First-principles data

| formula | space group | experiment | functional | remark | formation energy per atom [eV atom⁻¹] |
|---|---|---|---|---|---|
| MgInAlSe2S2 | C2 | - | PBEsol | - | -0.92 |
| ZrTaTi2Ge2 | P4mm | - | HSE06 | - | -0.66 |
| Sc3ZnS | Pm-3m | - | LDA | - | -0.76 |
| Pd2AuSn | Fm-3m | - | r2SCAN | - | -0.37 |
| Na3NbSe4 | I-43m | - | HSE06 | - | -1.08 |
| ZnIn2GeN4 | I-42m | - | PBEsol | - | -0.11 |
| MgRhGa | P-62m | - | optB88-vdW | doubtful: it includes the strain energy of another functional's geometry | -0.48 |
| CaHg2 | Imma | CaHg2 (phase not stated): formation enthalpy = -169 kJ/mol (298 K, Knudsen effusion mass spectrometry) | r2SCAN | doubtful | -0.53 |
| TaNi5 | C2/m | - | r2SCAN | - | -0.20 |
| Nb2W2TiC5 | P3m1 | - | WC | doubtful: it includes the strain energy of another functional's geometry | -0.22 |
| ordered AlAs0.5Sb0.5 | P3m1 | - | LDA | - | -0.30 |
| ZrTi3N2S2 | P3m1 | - | PBEsol | - | -1.77 |
| MgHg2ZnTe4 | P-4m2 | - | r2SCAN+rVV10+SOC | - | -0.46 |
| K2PbGeBr6 | R3 | - | PET-MAD-S 1.6 (machine-learned potential) | - | -1.40 |
| NiCuIn4 | P4/mmm | - | LDA | - | -0.13 |
| WVTe4 | R3m | - | TM | doubtful: it includes the strain energy of another functional's geometry | -0.25 |
| Na2MnSnSTe3 | Cm | - | optB88-vdW | doubtful: it includes the strain energy of another functional's geometry | -0.52 |
| NaSr2CsCl6 | R3 | - | PET-MAD-S 1.6+D3(BJ) (machine-learned potential) | - | -2.62 |
| KLi3AgNBr2 | R3m | - | r2SCAN | - | -0.93 |
| Sn3Ge2Pb7 | Cm | - | HSE06 | - | 0.21 |
| Fe6Ga2C | P4/mmm | - | r2SCAN | - | 0.00 |
| HfZnNiAl | F-43m | - | MS-PBEl | - | -0.44 |
| LiAg3HfSe4 | P-43m | - | PBEsol | - | -0.66 |
| Mg6Si2N | Fm-3m | - | r2SCAN | - | -0.29 |